YAgSSe (Cmm2) / PET-OMat-S (machine-learned potential) / ΔHf -1.29 eV atom⁻¹